crystal; space group; case; method; remark; result
4H-SiC; P63mc; As on Si's site next to interstitial N, 4H polytype, charge 0, C1 symmetry, local vibrational mode: the 2nd highest of 2; DFT (r2SCAN); may lie within the host's longitudinal optical band; "fraction of the mode's kinetic energy on a C atom 1.42 Å from the defect's N atom 0.29; fraction of the mode's kinetic energy localized on the defect's N atom 0.23; fractional contribution to the mode kinetic energy from a C atom in the neighbourhood of the defect 0.19; fraction of the mode's kinetic energy on a Si atom 1.65 Å from the defect's N atom 0.12; angle between the c axis and the displacement of the defect N atom 51 °"
hexagonal GaN; -; scandium-beryllium pair (Sc_Ga–Beᵢ), charge +2, Cs symmetry, local vibrational mode: the highest of 7, mainly a stretch of N-Be; DFT (r2SCAN); -; "fraction of the mode's kinetic energy localized on the defect's Be atom 0.67; mode kinetic energy fraction on N at 1.63 Å from the defect's Be 0.26; angle between the c axis and the displacement of the defect Be atom 90 °"